Calculated properties

At the PET-OMat-S (machine-learned potential) level, Sc₄AlGaN₂ in P6̄m2 (remark: without LO-TO splitting) shows a highest optical phonon frequency at Γ of 456 cm⁻¹.

At the PBEsol+SOC level, LaMnPb in P4/nmm (remark: not the ground state) shows a total magnetic moment per atom of 1.2 μ_B/atom.